{"formula": "gas-phase reaction Al(CH3)3 + Si(NH2)(OSiH3)3 → Al(NHSi(OSiH3)3)(CH3)2 + CH4", "case": "second reactant: a molecular model of an amino group on oxide; surface modeled: silicon oxynitride", "xc": "ωB97X-D3(BJ)", "activation entropy at 298 K and 1 bar relative to the separated reactants on the singlet surface [J/(mol K)]": -211.5, "ZPE correction to the singlet barrier height measured from the isolated reactants [kJ mol⁻¹]": 0.4}
{"formula": "copper", "sg": "Fm-3m", "case": "W_Cu + C_i defect complex, 108-site supercell", "xc": "PBEsol on rescaled r2SCAN geometries", "remark": "not checked against measurements; only an order of magnitude, with no vibrational entropy", "base-10 logarithm of the mass-action constant for pair formation at 100 °C (dilute solution, concentrations per host atom)": 16.5, "base-10 logarithm of the mass-action constant for pair formation at 400 °C (dilute solution, concentrations per host atom)": 9.5}
{"formula": "3C-silicon carbide", "case": "Ti interstitial", "xc": "r2SCAN with HSE06 band edges", "remark": "a lower state may be missing; less sure for a partly filled d or f shell; an unsure finite-size correction", "(4+/3+) CTL above the VBM [eV]": 0.90, "(4+/3+) CTL below the CBM [eV]": 1.33, "(3+/2+) CTL above the VBM [eV]": 1.30, "(3+/2+) CTL below the CBM [eV]": 0.92}
{"formula": "single Cu adatom at a close-packed step of Rh(100)", "xc": "transition-state theory on r2SCAN+rVV10 with PBEsol's prefactor", "remark": "this method missed its lab check on barriers; the program warned about an electronic state; the slab's magnetism may be an artefact", "Γ_edge per path for hops along the step foot at 25 °C [s⁻¹]": 6200, "Γ_edge per path for hops along the step foot at 100 °C [s⁻¹]": 380000, "Γ_edge per path for hops along the step foot at 250 °C [s⁻¹]": 4.2e+07, "Γ_edge per path for hops along the step foot at 400 °C [s⁻¹]": 5.6e+08}
{"formula": "gadolinium-doped ZrO2 in the polar Pca2_1 phase, Gd on 12.5% of cation sites with compensating V_O on 3.12% of O sites", "case": "(001) film at 0% biaxial strain, one quasi-random Zr28Gd4O62 cell, single domain, axis 1 the long one and 3 along the polarization as counted from fluorite", "xc": "r2SCAN+rVV10", "remark": "a more distorted form of the stress-free polar phase is lower", "frozen-ion piezoelectric stress coefficient e33 [C m⁻²]": 0.54, "internal-relaxation part of the piezoelectric stress coefficient e33 [C m⁻²]": -1.63, "clamped-ion elastic stiffness constant c33 [GPa]": 412}
{"formula": "isolated Li atom on substrate-free 1H-MoSe2 single layer with two side-by-side through-thickness Se divacancies", "xc": "HSE06+rVV10 on r2SCAN+rVV10 geometries", "remark": "the same calculation in r2SCAN+rVV10 missed its lab check", "−ΔE_ads at the most stable site, relative to the free atom [eV]": 2.97, "saddle-point energy for passing through, measured from the free-atom limit [eV]": -2.11, "energy of the most strongly bound site measured from the adatom state on the pristine sheet [eV]": -1.35, "energy at the through-sheet saddle point with respect to an adatom on the defect-free sheet [eV]": -0.49}
{"formula": "polar orthorhombic (Pca21) HfO2 with Si on 6.25% of the cation sites", "case": "(111) film at +1% biaxial strain, one quasi-random Hf30Si2O64 cell, uniform polarization reversal with the polar and spacer layers swapping roles", "xc": "r2SCAN+rVV10", "remark": "this method missed its lab check; real films switch at far lower fields", "intrinsic coercive field for forward switching, from the steepest slope of the energy path [MV/cm]": 7.8, "homogeneous-switching coercive field from the path's steepest slope, backward [MV/cm]": 7.9}
{"formula": "wurtzite gallium nitride", "sg": "P63mc", "case": "Sb replacing Ga, net spin 1 μB at charge +1 and 0 μB at charge 0", "xc": "DD-r2SCAN", "remark": "one vibration describes it poorly; such values missed their lab check", "Huang–Rhys S of the final charge state +1 after a vertical transition at the geometry of charge state 0": 40, "effective harmonic phonon energy of the q = +1 potential energy curve in the +1/0 configuration coordinate diagram [meV]": 34, "Huang–Rhys S of the final charge state 0 after a vertical transition at the geometry of charge state +1": 20, "effective harmonic phonon energy of the q = 0 potential energy curve in the +1/0 configuration coordinate diagram [meV]": 32, "FWHM at 0 K of the luminescence from hole capture by a centre of charge 0 [eV]": 0.47}
{"formula": "bare Co(0001) surface", "case": "reaction CoCp2 → C10H9Co* + H* (by C-H scission; CoCp2 = bis(cyclopentadienyl)cobalt) at a full inhibitor layer of bis(dimethylamino)dimethylsilane (bound by SiMe2(NMe2)2 → SiC6H17N2* + ½ H2; 0.7 per nm²), 1.47 nm² cell", "xc": "r2SCAN+rVV10", "remark": "not checked against measurements; its electronic state is in doubt", "ΔETS (vs. separated reactants) [eV]": -0.88, "activation barrier from the adsorbed state [eV]": 0.14, "ETS(inhibited) − ETS(uninhibited), each at its best site [eV]": 0.12}
{"formula": "layer of (001)-oriented m-HfO2 with an amorphous SiO2 underlayer", "case": "O atom (bonded to 2 Hf at 2.04 to 2.05 Å and 1 La at 2.29 Å; bonded to the added La; 2.0 Å into the monoclinic HfO2 from the interface) at an O vacancy with 2 La in place of 2 Hf beside it (charge -1; spin moment 1 μB; 0.9 Å into the monoclinic HfO2 from the interface) in a stack", "xc": "PBEsol ΔSCF on HSE06 geometries", "remark": "atoms' shifts narrowly missed their lab check; one small model of the interface; the mean of any spin-split line; includes a wider rearrangement of the stack", "shift in the oxygen 1s binding energy from its average in the interior of the monoclinic HfO2 in the structure without the defect [eV]": -0.74}
{"formula": "the gas-phase dissociative ionization e⁻ + Ga(EtCp) → Ga⁺ + EtCp + 2 e⁻", "xc": "ωB97M-V//ωB97X-D3(BJ)", "remark": "not checked against measurements", "0 K thermochemical limit for the reaction [eV]": 9.43}
{"formula": "the gas-phase dissociation Sn(NEtMe)2 → Sn(NEtMe) + NEtMe", "xc": "ωB97M-V//ωB97X-D3(BJ)", "remark": "not checked against measurements", "ΔE_diss(0 K) [eV]": 2.53}